HSE06 gives MgAlInTiN₄ (P3m1) a calculated bandgap energy of 1.3 eV.
MACE-MPA-0 (machine-learned potential) predicts that palladium-site gold in Mg₂Pd₃O₈ (P6₃mc) (1 in 6) has a ΔE_sub of 1.8 eV.